First-principles data

At the a mean-field microkinetic model on optB88-vdW//rev-vdW-DF2 (worse than guessing on published processes) level, thermal ALD of Ru on Ru(10-15) from Ru(acac)3, then HCOOH (doses: 10 Pa for 2 s then 100 Pa for 10 s, with 5 s purges, acac: acetylacetonate) (remark: this model missed its lab check; every site acts as a step edge in the model; the precursor already loosens a ligand as it lands; the model has no sink for the precursor's carbon, so any that stays limits growth; no sign that the precursor is stable) shows a highest temperature of the ALD window (scanned from 50 to 400 °C) of 400 °C.

According to a mean-field microkinetic model on r2SCAN+rVV10//rev-vdW-DF2 (worse than guessing on published processes), thermal ALD of Rh on Rh(111) from Rh(acac)(cod), then HI, then H2 (doses: 10 Pa for 2 s then 100 Pa for 10 s then 100 Pa for 10 s, with 5 s purges, acac: acetylacetonate, cod: 1,5-cyclooctadiene) (remark: this model missed its lab check; the model has no sink for the precursor's carbon, so any that stays limits growth; no sign that the precursor is stable; the slab's lower magnetic state isn't used) has a highest temperature of the ALD window (scanned from 50 to 400 °C) of 400 °C.